Crystal	Case	Theory	Remark	Result
freestanding ZrO₂ membrane with (001) faces and 3 cation layers, derived from the polar oIII polymorph (Pca2_1)	polarization along c, 1 OH⁻ adsorbed on the positive surface and 1 H⁺ on the negative surface per 27 Å² cell	r²SCAN+rVV10	not checked against measurements	interlayer relaxation between cation layers 1 and 2 relative to the bulk (numbered from the positive polar surface) -3.2 %; interlayer relaxation between cation layers 2 and 3 relative to the bulk (numbered from the positive polar surface) -2.2 %
freestanding HfO₂ membrane with (101) faces and 8 cation layers, derived from the polar oIII polymorph (Pca2_1)	polarization along c, 2 OH⁻ adsorbed on the positive surface and 2 H⁺ on the negative surface per 36 Å² cell	r²SCAN+rVV10	not checked against measurements	interlayer relaxation between cation layers 1 and 2 relative to the bulk (numbered from the positive polar surface) -6.8 %; interlayer relaxation between cation layers 2 and 3 relative to the bulk (numbered from the positive polar surface) 4.3 %; interlayer relaxation between cation layers 3 and 4 relative to the bulk (numbered from the positive polar surface) -6.5 %; interlayer relaxation between cation layers 4 and 5 relative to the bulk (numbered from the positive polar surface) 2.1 %; interlayer relaxation between cation layers 5 and 6 relative to the bulk (numbered from the positive polar surface) -6.5 %; interlayer relaxation between cation layers 6 and 7 relative to the bulk (numbered from the positive polar surface) 4.3 %
isolated slab with 8 metal-atom layers built from bulk P42/nmc Hf₀.₅Zr₀.₅O₂ in the (112) orientation	indices based on a 3.6 × 3.6 × 5.2 Å unit cell, layered Hf/Zr ordering, 5 adsorbed H₂O per face, 37 Å² surface cell	r²SCAN+rVV10	not checked against measurements; the film left that phase as it relaxed, and what it became depends on the search	percent change in the distance between cation planes 1 and 2 with respect to the bulk (counting inward from each surface and averaging the two) -10.5 %; percent change in the distance between cation planes 2 and 3 with respect to the bulk (counting inward from each surface and averaging the two) 12.4 %; percent change in the distance between cation planes 3 and 4 with respect to the bulk (counting inward from each surface and averaging the two) -11.2 %; percent change in the distance between cation planes 4 and 5 with respect to the bulk (counting inward from each surface and averaging the two) 12.8 %
freestanding (10-10)-oriented film of wurtzite AlN (P63mc, 6 cation layers thick)	+2% equibiaxial strain, adsorbate-free	r²SCAN+rVV10	this method missed its lab check	percent change in the distance between cation planes 1 and 2 with respect to the bulk (counting inward from each surface and averaging the two) -3.2 %; percent change in the distance between cation planes 2 and 3 with respect to the bulk (counting inward from each surface and averaging the two) -1.2 %; percent change in the distance between cation planes 3 and 4 with respect to the bulk (counting inward from each surface and averaging the two) -0.3 %